Computed values

HSE06 hybrid DFT run on CuHfPd (100) (space group No. 107), 8.4 Å film finished: workfunction = 4.05 eV
r2SCAN meta-GGA run on AgAl (space group No. 11), neutral interstitial O, 32-atom cell finished: DOS near E_F (about ±0.4 eV) = 0.216 states/eV per atom
r2SCAN meta-GGA run on Ba4Br4Ge (110) (space group No. 12), 13.5 Å film finished: γ_surf = 0.45 J/m²
HSE06 hybrid DFT run on stannite-type Cu2GeHgS4, B at the Hg position, 1 in 4 finished: calculated gap between the highest occupied and lowest unoccupied levels = 0.000 eV
r2SCAN+rVV10 run on As2BaMnO8 (space group No. 12) (remark: not the ground state) finished: maximum site-projected spin moment = 2.587 μ_B
HSE06 hybrid DFT run on LaSb (lanthanum antimonide), (110) surface slab, about 15 Å thick, with Lu for the outermost La finished: workfunction = 4.03 eV
WC run on SSe2Sr3 (010) (space group No. 71), 9.2 Å film finished: calculated minimum direct band gap = 2.438 eV
PET-OMat-S (machine-learned potential) run on ordered ScSe0.75S0.25 (space group No. 65), neutral vacancy on the Se sublattice (site 1 of 2), 32-atom cell, from the pure elements finished: ΔE_f = 3.66 eV